Simulation summary

| Formula | Case | Functional | Remark | Result |
|---|---|---|---|---|
| α-cristobalite SiO2(101) slab bearing 4.9 single silanols (≡Si-OH) per square nanometer of surface | band of the Si-O stretch of OH bonded to Hf and Si (mixed with the motion of the slab's own bonds; one mode per cell) at the reacting site after the step O-H* + HfBr4 → O-HfBr3* + HBr, 1.6 nm² cell | r2SCAN+rVV10 | not checked against measurements; the product may have lower forms; less sure, as it couples to atoms that were held | infrared intensity (per cell, field normal to the surface) 39 km/mol |
| H-passivated Si(100)-2×1 surface made up of H–Si–Si–H dimers | band of the Si-H stretch of SiH bonded to three Si (2 modes per cell) at the reacting site after the step Si-H* + Si(nPr)Cl3 → Si-Si(nPr)Cl2* + HCl, 1.2 nm² cell | PBEsol | not checked against measurements; the product may have lower forms; rough, from few k-points | infrared intensity (per cell, summed over both in-plane directions) 33 km/mol |
| otherwise H-covered Ge(001)-2×1, with its top layer of Si | band of the rock of SiH2 bonded to two Ge (one mode per cell) at the reacting site before the step Cl* + H* → HCl(g) (with both atoms from the first of two neighbouring top atoms that aren't dimerised (SiH-Cl and SiH-H); each site atom also has an outer H), 2.6 nm² cell | PBEsol | not checked against measurements; rough, from few k-points | infrared intensity (per cell, summed over both in-plane directions) 65 km/mol |
| β-Si3N4(0001) with 6.0 Si-H and 6.0 NH per nm² | band of the N-H stretch of NH bonded to two Si (9 modes per cell), 1.5 nm² cell | rev-vdW-DF2 | not checked against measurements | infrared intensity (per cell, field normal to the surface) 41 km/mol |
| AlN(10-10), with one NH2 on each top Al and one H on each top N | band of the free N-H stretch of hydrogen-bonded NH2 bonded to Al (one mode per cell) at the reacting site after the step N-H* + HfCl4 → N-HfCl3* + HCl, 0.9 nm² cell | PBEsol | not checked against measurements; the product may have lower forms; rough, from few k-points | infrared intensity (per cell, summed over both in-plane directions) 14 km/mol |
| HfO2(-111) (monoclinic, hydroxylated, terminal OH 2.3/nm², bridging OH 2.3/nm²) | band of the bend of OH bonded to Hf (mixed with the torsion of OH bonded to Hf; 2 modes per cell) at the reacting site before the step Mo(CO)6 → Mo(CO)5* + CO, 1.3 nm² cell | r2SCAN+rVV10 | not checked against measurements; less sure, as it couples to atoms that were held | infrared intensity (per cell, field normal to the surface) 65 km/mol |
| bare Co(0001) | band of the in-plane vibration of H bonded to three Co (the lower in wavenumber of 2 such; one mode per cell) at the reacting site after the step EtSH → SEt* + H* (EtSH dissociates at a bond to H), 0.8 nm² cell | PBEsol | not checked against measurements; the product may have lower forms | infrared intensity (per cell, field normal to the surface) 0.2 km/mol |
| hydroxylated α-Al2O3(0001), with 15.3 bridging OH per nm² | band of the bend of OH bonded to two Al (the 3rd highest in wavenumber of 5 such; 4 modes per cell) at the reacting site after the step O-H* + MoCl5 → O-MoCl4* + HCl, 1.4 nm² cell | r2SCAN+rVV10 | not checked against measurements; the product may have lower forms | infrared intensity (per cell, field normal to the surface) 81 km/mol |